Computed values

formula  case  functional  remark  result
OH-terminated amorphous SiO2 (4.1 OH nm⁻²)  etch step (*O)2SiF2 + H2S(g) → (*O)SiF2(SH) + *OH (H2S breaking the Si-O back bond; once the site has reacted with 1 HF), at the Si that starts bonded to F at 1.57, F at 1.58, O at 1.60 and O at 1.61 Å, whose 1.61 Å bond breaks, 1.45 nm² cell  rev-vdW-DF2//r2SCAN+rVV10  not checked against measurements; one patch of a glass that a learned potential made; one site of one small amorphous model; the surface is metastable, as it has a lower form  binding energy of the reactant to the surface (negative if bound) -0.39 eV; energy change on forming the product from the separated reactants 0.23 eV; reaction energy from separated reactants to product at the most favorable site found 0.12 eV
H-covered Si(001)-2×1 with rebonded SB steps  reaction SnCl4(g) + H* → SnCl3* + HCl(g) (exchange with a surface group; the two bonds swap partners) at a surface Si atom that is rebonded to a step, 4.73 nm² cell  rev-vdW-DF2//r2SCAN+rVV10  not checked against measurements  binding energy before reaction (negative if bound) -0.45 eV; energy of reaction between isolated reactants and isolated products -0.46 eV